Calculated properties

Formula & Space group & Functional & Remark & E$_{form}$ [eV per atom] \\
\hline
PbCrF6 & R-3 & r²SCAN & doubtful: the cell isn't fully relaxed & -2.70 \\
LaHTe$_{2}$ & P2$_{1}$/m & SevenNet-0 (machine-learned potential) & doubtful: it relaxed to a cell whose proportions differ from the given one's by over 8% & -0.90 \\
Mo$_{4}$SnGeC$_{2}$ & P$\bar{6}$m2 & optPBE-vdW & - & -0.05 \\
MgLaCu & P4/nmm & r²SCAN & - & -0.10 \\
BaIr & P63/mmc & TM & - & -0.04 \\
TaNiSi & F$\bar{4}$3m & r²SCAN & - & -0.36 \\
TiCuRhGa & F$\bar{4}$3m & PET-OMAD-S (machine-learned potential) & - & -0.54 \\
Ti$_{3}$Si & Pm$\bar{3}$n & r²SCAN+rVV10 & - & -0.48 \\
Li2Mg2SbAs & P4mm & r²SCAN & - & -0.68 \\
Hf$_{3}$CN$_{2}$ & P$\bar{3}$m1 & mBEEF & doubtful: it includes the strain energy of another functional's geometry & -1.61 \\
ZrIrPtAu & Pmmm & PET-OMat-S (machine-learned potential) & - & -0.71 \\
Ta$_{3}$NbW$_{2}$Zn$_{2}$ & I4mm & HSE06 & - & -0.04 \\
PdP2S6 & Pmna & r²SCAN & - & -0.27 \\
Hg3CdS4 & P-43m & PET-OMAD-S (machine-learned potential) & - & -0.30 \\
ScZnGaSi & Pmmm & HSE06 & doubtful: it includes the strain energy of another functional's geometry & -0.41 \\
Sr$_{2}$LaNbO$_{6}$ & C2/m & MACE-MPA-0 (machine-learned potential) & - & -3.15 \\
Eu$_{4}$SeTe$_{3}$ & R$\bar{3}$m & r²SCAN & - & -2.07 \\
TiAg3Se4 & P-43m & mBEEF & - & -0.51 \\
W$_{2}$OF$_{8}$ & C2/m & TM & doubtful: it includes the strain energy of another functional's geometry & -2.37 \\
C16 RhZr$_{2}$ & - & MS-B86bl & - & -0.60 \\
Ta2ZrN3 & P63/mmc & PBEsol & - & -1.23 \\
ZrTiMo2N4 & Pmmm & PBEsol & - & -1.08 \\
PbCdSTe & R3m & r²SCAN & - & -0.52 \\
ZnV$_{2}$O$_{6}$ & C2 & HSE06 & - & -2.22 \\
SnGeTe$_{3}$ & P$\bar{3}$1m & LAK & doubtful: it includes the strain energy of another functional's geometry & -0.07 \\
Ga3AlPAs3 & Pmm2 & MACE-MPA-0 (machine-learned potential) & - & -0.41 \\
KCdP & P6$_{3}$/mmc & r²SCAN & - & -0.47 \\
SiBiTe3 & P-31m & vdW-DF3-opt2 & doubtful: it includes the strain energy of another functional's geometry & -0.15 \\
ReB2-type RuB2 & P63/mmc & rev-vdW-DF2 & doubtful: it includes the strain energy of another functional's geometry & -0.26 \\
In$_{3}$Sn$_{2}$PbSb$_{3}$ & R3 & HSE06 & - & 0.01 \\
Mg$_{2}$V$_{2}$IBr$_{7}$ & Cm & r²SCAN & not the ground state; doubtful: it includes the strain energy of another functional's geometry & -1.57 \\
PdNiB2 & Pmn21 & r²SCAN & - & -0.09 \\